[r2SCAN+rVV10] BaLu2Hf4S12 (space group Cmcm): compression modulus = 40 GPa
[r2SCAN+U+rVV10] Mo9O23F8 (space group Pc, #7): compression modulus = 40 GPa
[r2SCAN+rVV10] Ga7As5Se3 (space group P213): compression modulus = 58 GPa
[r²SCAN] Ni3InN (space group P63/mmc, #194): compression modulus = 151 GPa
[r2SCAN+rVV10] HgIn2SiSe4S2 (space group P-4, #81): compression modulus = 30 GPa
[r2SCAN+U] KSr7Cu4(AsO4)7(SO4) (space group Pm, #6): compression modulus = 58 GPa
[r²SCAN] CuTe (space group F-43m, #216): compression modulus = 62 GPa
[r²SCAN] Li2Mo3S4 (space group P1, #1): compression modulus = 74 GPa